{"formula": "AlIn₃N₂PAs", "sg": "P1", "xc": "r2SCANh", "alloy formation enthalpy from the I4̄ parent compounds In₄N₂PAs and Al₄N₂PAs [meV per atom]": -7.423}
{"formula": "Al₃InN₂PAs", "sg": "P1", "xc": "r2SCANh", "alloy formation enthalpy from the I4̄ parent compounds In₄N₂PAs and Al₄N₂PAs [meV per atom]": -3.569}